Simulation summary

Fr2Cs3RbH6 (space group Cm) by GGA-PBEsol -> Debye temperature (elastic) 141.2 K